Relaxed structures from a DFT study of an ordered alloy with Ga on 1 of 4 In sites in InP (F-43m); neutral In3GaP4 cell of symmetry P-43m, in shear on (111) along [11-2]

They can include metastable forms, forms that only their symmetry keeps from distorting, and reference structures, such as a clean host or a free molecule. Many lattices were held, and may come from another functional.

The crystal with its guest (In3GaP4), relaxed in r2SCAN with the lattice free:
{"group": "R3m", "cell": {"a": 8.191, "c": 10.034}, "sites": [["Ga", "3a", 0, 0, 0], ["In", "9b", 0, 0.5, 0], ["P", "3a", 0, 0, 0.2389], ["P", "9b", 0.174, 0.3481, 0.587]]}
